First-principles data

When Cr3Mn2 (space group P-421m, No. 113) is calculated with r2SCAN+rVV10, the theoretical energy gap is 0.00 eV.
When Na2Mn3SiO6 (space group P31m, No. 157) is calculated with DFT-HSE06, the theoretical energy gap is 2.88 eV.
When Zr2TiO6 (space group Pc) is calculated with DFT-r2SCAN, the theoretical energy gap is 3.57 eV.
When Ag2W6O19 (space group Cmc21, No. 36) is calculated with DFT-HSE06, the theoretical energy gap is 2.96 eV.
When Rb2TlBi2F10 (space group Pmmm, No. 47) is calculated with DFT-HSE06, the theoretical energy gap is 3.13 eV.
When Be3Sc2Hf3O12 (space group Ia-3d, No. 230) is calculated with DFT-r2SCAN, the theoretical energy gap is 3.75 eV.
We ran DFT-HSE06 on C13Sb2H2Br6 (space group P-1, No. 2) and found that its theoretical energy gap is 0.73 eV.
We ran DFT-r2SCAN on BaVC (space group P2/c) and found that its theoretical energy gap is 0.00 eV.
We ran DFT-r2SCAN on NbGe5 (space group Pmma) and found that its theoretical energy gap is 0.00 eV.
When K7P3 (space group P63/mmc) is calculated with HSE06 with spin-orbit coupling, the theoretical energy gap is 0.53 eV.
Experimentally, Fe2O3 (R-3c) has a band gap of 2.2 eV (hematite, direct). When alpha-Fe2O3 is calculated with r2SCAN+U+rVV10, the theoretical energy gap is 2.44 eV.
We ran DFT-r2SCAN on CrNb12O12 (space group Im-3m, No. 229) and found that its theoretical energy gap is 0.00 eV.